First-principles data

- Si2CGe (P3m1), P substituting for C, 1 in 9: GGA-PBEsol (remark: doubtful) substitutional energy -0.92 eV